| Formula | Symmetry | Case | Method | Remark | Surface energy [J/m2] | measured |
|---|---|---|---|---|---|---|
| tetragonal Ca4FeO5(001) surface | I4/m, No. 87 | 9.4 Å film | DFT (PBEsol) | - | 0.67 | - |
| orthorhombic TiPdSi(110) surface | Pnma, No. 62 | 4.8 Å film | hybrid DFT (HSE06) | doubtful: it includes the strain energy of another functional's geometry | 2.13 | - |
| trigonal CaAu2AgAl2(10-10) surface | P-3m1, No. 164 | 7.7 Å film | DFT (r2SCAN) | - | 1.27 | - |
| In2Al3PAs4 | Cm | (010) surface, 4.1 Å film | DFT (PBEsol) | - | 0.60 | - |
| orthorhombic In2S3 (indium sulfide) | Imm2, No. 44 | (110) face, 11.2 Å film | PBEsol+D3(BJ) | doubtful: it includes the strain energy of another functional's geometry | 0.58 | - |
| orthorhombic La5Sn2Ge(010) surface | Pbam, No. 55 | 19.0 Å film | vdW-DF2 | doubtful: it includes the strain energy of another functional's geometry | 0.97 | - |
| tetragonal Mg2Zn3S5(100) surface | I-4m2, No. 119 | 3.9 Å film | HISS | doubtful: it includes the strain energy of another functional's geometry | 0.46 | - |
| tetragonal GaSn2Sb(110) surface | I-42d, No. 122 | 6.7 Å film | MACE-MPA-0 (machine-learned potential) | - | 0.44 | - |
| Ta5Mo4Pt | P4/mmm | (110) surface, 6.8 Å film | EAM (force field) | - | 2.12 | - |
| monoclinic Zr3Au2Zn4(001) surface | C2/m, No. 12 | 7.0 Å film | optB88-vdW | doubtful: it includes the strain energy of another functional's geometry | 1.65 | - |
| Ba2PtCuZn6 | R-3m | (10-10) surface, 7.6 Å film | DFT (PBEsol) | - | 0.89 | - |
| tetragonal Mn2FeCo(100) surface | I4/mmm, No. 139 | 6.9 Å film | DFT (PBEsol) | doubtful | 3.50 | - |
| tetragonal Hf3Si(100) surface | I4/mmm, No. 139 | 8.2 Å film | SCAN+rVV10 | doubtful: it includes the strain energy of another functional's geometry | 1.99 | - |
| tetragonal Ba2Ag(101) surface | I4/mmm, No. 139 | 11.7 Å film | HSEsol+SOC | doubtful: it includes the strain energy of another functional's geometry | 0.54 | - |
| tetragonal Mg5Rh4Pt(110) surface | P4/mmm, No. 123 | 8.7 Å film | r2SCAN+SOC | doubtful: it includes the strain energy of another functional's geometry | 1.67 | - |
| tetragonal HfTiN2(001) surface | I41/amd, No. 141 | 6.5 Å film | DFT (r2SCAN) | - | 1.57 | - |
| cubic ScZrRuIr(110) surface | F-43m, No. 216 | 11.4 Å film | OFR2 | doubtful: it includes the strain energy of another functional's geometry | 2.18 | - |
| Li2CuSn2 | I41/amd | (001) surface, 9.6 Å film | hybrid DFT (HSE06) | doubtful: it includes the strain energy of another functional's geometry | 1.07 | - |
| tetragonal AcZn2VN4(100) surface | I-42m, No. 121 | 5.3 Å film | DFT (PBEsol) | - | 1.19 | - |
| trigonal TaMo5(11-20) surface | P-3m1, No. 164 | 4.5 Å film | DFT (PBEsol) | - | 3.06 | - |
| cubic HfAu2Zn(110) surface | Fm-3m, No. 225 | 9.2 Å film | OFR2 | doubtful: it includes the strain energy of another functional's geometry | 1.45 | - |
| orthorhombic ZrSnS4(110) surface | Imma, No. 74 | 5.1 Å film | optB88-vdW | - | 0.55 | - |
| HgBi2 | P-3m1 | (10-10) surface, 3.9 Å film | HISS+SOC | doubtful: it includes the strain energy of another functional's geometry | 0.21 | - |
| monoclinic ZrO2 | P21/c | (001) surface, 10.4 Å film | DFT (r2SCAN) | doubtful: it includes the strain energy of another functional's geometry | 1.55 | ZrO2 (monoclinic, P21/c): mean surface energy = 3.4 J/m² (surface enthalpy, anhydrous surface, averaged over facets, calorimetry on nanoparticles) |
| tetragonal Ti2RuAu(110) surface | P4/mmm, No. 123 | 10.7 Å film | DFT (r2SCAN) | - | 1.82 | - |
| rhombohedral TaW6(10-10) surface | R-3, No. 148 | 6.8 Å film | PET-OMat-S (machine-learned potential) | - | 3.29 | - |
| tetragonal Mn2FePdNi2(110) surface | P4mm, No. 99 | 5.8 Å film | SevenNet-0 (machine-learned potential) | - | 1.39 | - |
| orthorhombic FrZnI3(010) surface | Cmc21, No. 36 | 14.7 Å film | PET-MAD-S 1.6+D3(BJ) (machine-learned potential) | - | 0.17 | - |
| monoclinic Li4SeO5(001) surface | C2/c, No. 15 | 11.6 Å film | DFT (PBEsol) | - | 0.63 | - |
| orthorhombic Cd2HgSSe2(110) surface | Cmc21, No. 36 | 12.8 Å film | DFT (r2SCAN) | - | 0.26 | - |
| Pt (platinum) | - | (311) face, 5.9 Å film | hybrid DFT (HSE06) | doubtful: it includes the strain energy of another functional's geometry | 1.78 | Pt (Fm-3m): mean surface energy = 2.28 J/m² (polycrystal) |
| monoclinic TiRuO4(001) surface | P21/c, No. 14 | 9.7 Å film | DFT (r2SCAN) | - | 1.41 | - |